DFT-r2SCAN predicts that an In atom (bonded to 6 O; 3.68 Å from the defect) at an O vacancy holding one H (charge -1; as H on metal; the missing O was bonded to 3 In and 1 Zn; nearest metals Zn at 1.8 Å, In at 1.8 Å, In at 2.2 Å, Zn at 2.9 Å and In at 3.2 Å) in amorphous oxide of In and Zn in the atomic ratio 2:1 (remark: such values missed their lab check, which had only other elements; a learned potential made the glass; it may ionize in a larger cell; metals trap two of the electrons, and in HSE06 such forms are almost never as stable as charge +1) has a ¹¹⁵In quadrupolar coupling constant C_Q of 214 MHz and an asymmetry parameter of the nuclear quadrupole interaction of 0.07.
HSE06 on r2SCAN geometries gives an In atom (bonded to 6 O; to 5 O without the defect; 3.50 Å from the defect) at an O vacancy holding two H (charge +2; as one H on metal and a hydroxyl; the missing O was bonded to 2 Ga and 1 Zn; nearest metals Ga at 1.8 Å, Zn at 1.9 Å, Ga at 2.4 Å, In at 2.8 Å and Zn at 3.6 Å) in a-InGaZnO₄ model prepared by cooling at 270 K/ps (remark: such values missed their lab check, which had only other elements; a learned potential made the glass; includes a lasting rearrangement of the glass) a ¹¹⁵In quadrupolar coupling constant C_Q of -293 MHz.